First-principles data

r²SCAN gives AlCu3 (space group R-3m) a ΔH_f of -0.11 eV per atom. In experiments on AlCu3 (phase not stated), the formation enthalpy is -16.8 kcal/mol (298 K).